Simulation summary

Ge4Se3S (R3m)
functional: rev-vdW-DF2
bulk modulus: 40 GPa

HfTiSi2, (010) film, about 10 Å thick (on the ordered crystal's own axes)
functional: RPBE
calculated band gap: 0.00 eV

Al2CdIn2O8Zn (Imm2)
functional: DFT (r2SCAN)
density: 6.000 g/cm³
mean distance to the nearest neighbour: 1.982 Å
lattice constant a: 5.955 Å
lattice constant b: 6.273 Å
lattice constant c: 8.734 Å
mean distance from Cd to its 4 nearest neighbours: 2.149 Å

SiTi(100) surface (Cmmm), 16.3 Å thick layer
functional: DFT (PBEsol)
remark: doubtful
density of states within about 0.2 eV of the Fermi level: 0.583 states/eV per atom

AlGa2InO6 (R3)
functional: GW (G0W0 from PBE)
calculated band gap: 4.81 eV

Sn2GeSi (C2/m), (110) surface, 6.1 Å film, hydrogen-capped
functional: revPBE
calculated smallest direct gap: 1.814 eV

GaInP2(11-20) surface (P3m1), 6.0 Å thick layer
functional: DFT (PBEsol)
ionization potential: 5.54 eV

Ge3SSeTe(11-20) surface (P3m1), 5.9 Å thick layer
functional: DFT (PBEsol)
mean distance to the nearest neighbour: 2.478 Å
distance between the film's outermost nuclei: 4.135 Å
shortest distance between two atoms: 2.218 Å